Calculated properties

[ωB97X-D3(BJ)] gaseous RhF(CO)2⁻, doublet, anion of: dicarbonylfluororhodium: d(Rh–F) = 2.035 angstrom, min. Rh-C distance (centre to ligand) = 1.823 angstrom, longest Rh(center)–C(ligand) distance = 1.840 angstrom, angle between two Rh–C bonds = 91 degrees, smallest ∠(C–Rh–F) = 123 degrees, widest C–Rh–F angle = 146 degrees